low-density a-InGaZnO4 (ρ = 5.24 g/cm³), O vacancy (charge +1; the missing O was bonded to 1 In, 2 Ga and 1 Zn; nearest metals Ga at 1.8 Å, Ga at 1.9 Å, In at 2.7 Å, Zn at 2.9 Å and Zn at 3.7 Å) by HSE06 on r2SCAN geometries (remark: not checked against measurements; a learned potential made the glass; this form is never the stable one in HSE06) => standard deviation of the complete electron paramagnetic resonance line shape from hyperfine coupling to indium, gallium and hydrogen nuclei 73.9 mT, overall ESR hyperfine broadening from In, Ga and H nuclei (standard deviation σ, single dominant nucleus excluded) 11.1 mT, spin participation ratio (as a fraction of a cell of about 170 atoms) 0.037